First-principles data

near-interface arsenic dangling bond (backed by two gallium atoms and one aluminum atom) in a stack of Al2O3 on arsenic-terminated GaAs(001), 1.0 Å into the GaAs from interface 2, the lower As-terminated (001) face of GaAs against Al2O3, total charge 0, reaction: As-H → bare As + H in a nearby bond
functional: RPBE + transition-state theory with a kT/h prefactor
remark: one path at one site in one model; the bonds that change differ from those named; the products have a lower arrangement; not checked against measurements
log10(k_rev/s⁻¹) with zero-point energy correction at 125 °C: 9.6
log10(k_rev/s⁻¹) with zero-point energy correction at 400 °C: 11.2

oxygen atom at a regular site near the amorphous SiO2/amorphous InGaZnO4 interface, 3.0 Å into the amorphous SiO2 from interface 2, total charge +1, reaction: O-H → H on another O, sought towards the channel's middle
functional: HISS + transition-state theory with a kT/h prefactor
remark: one path at one site in one model; not checked against measurements
log10(k_rev/s⁻¹) with zero-point energy correction at 125 °C: 9.8
log10(k_rev/s⁻¹) with zero-point energy correction at 400 °C: 11.3

oxygen atom at a regular site near the amorphous HfO2/amorphous InGaZnO4 interface, 5.7 Å into the amorphous HfO2 from interface 1, total charge +1, reaction: O-H → H on another O, sought towards the channel's middle
functional: HSE06 + transition-state theory with a kT/h prefactor
remark: one path at one site in one model; an end point may not be fully relaxed; the path dips below its end; not checked against measurements
log10(k_rev/s⁻¹) with zero-point energy correction at 125 °C: 10.9
log10(k_rev/s⁻¹) with zero-point energy correction at 400 °C: 11.9

a Si dangling bond (backed by one Ge, one O and one Si) near the interface of HfO2/SiO2 on Si0.75Ge0.25(001) strained to Si, 0.6 Å into the Si0.75Ge0.25 from interface 1, the upper (001) face of Si0.75Ge0.25 against SiO2, total charge 0, reaction: Si• + HF → Si-F + H
functional: HISS + transition-state theory with a kT/h prefactor
remark: one path at one site in one model; the released atom ends up bonded, not free; an end point may not be fully relaxed; not checked against measurements
log10(k_rev/s⁻¹) with zero-point energy correction at 125 °C: -12.4
log10(k_rev/s⁻¹) with zero-point energy correction at 400 °C: -1.8

a C dangling bond (backed by three Si) near the interface of SiO2 on the polar faces of 4H-SiC, 0.8 Å into the 4H-SiC from interface 2, the C face, (000-1), of 4H-SiC against SiO2, total charge 0, reaction: C• + H2 → C-H + H
functional: LC-ωPBE + transition-state theory with a kT/h prefactor
remark: one path at one site in one model; the products have a lower arrangement; the same calculation in HSE06 missed its lab check
log10(k_rev/s⁻¹) with zero-point energy correction at 125 °C: 10.4
log10(k_rev/s⁻¹) with zero-point energy correction at 400 °C: 11.7

oxygen vacancy near the a-Al2O3/a-InGa3Zn2O8 interface, 6.7 Å into the amorphous InGa3Zn2O8 from interface 2, total charge +1, reaction: H in the O vacancy → the vacancy + H on a nearby anion
functional: HSE06 + transition-state theory with a kT/h prefactor
remark: one path at one site in one model; more than one step, with one saddle converged; the products have a lower arrangement; not checked against measurements
log10(k_rev/s⁻¹) with zero-point energy correction at 125 °C: -6.4
log10(k_rev/s⁻¹) with zero-point energy correction at 400 °C: 1.7

a Si dangling bond (backed by two N and one O) near the interface of Si4O5N2 on Si(001), 1.9 Å into the amorphous Si4O5N2 from interface 1, total charge 0, reaction: Si• + NH3 → Si-NH2 + H
functional: r2SCAN+rVV10 + transition-state theory with a kT/h prefactor
remark: one path at one site in one model; the bonds that change differ from those named; the released atom ends up bonded, not free; not checked against measurements
log10(k_rev/s⁻¹) with zero-point energy correction at 125 °C: -0.5
log10(k_rev/s⁻¹) with zero-point energy correction at 400 °C: 5.2

a Ge dangling bond (backed by two Ge and one Si) near the interface of SiO2 on relaxed Si0.25Ge0.75(001), 0.5 Å into the Si0.25Ge0.75 from interface 2, total charge 0, reaction: Ge• + H2 → Ge-H + H
functional: HSE06 + transition-state theory with a kT/h prefactor
remark: one path at one site in one model; the released atom ends up bonded, not free; this method missed its lab check
log10(k_rev/s⁻¹) with zero-point energy correction at 125 °C: 1.0
log10(k_rev/s⁻¹) with zero-point energy correction at 400 °C: 6.1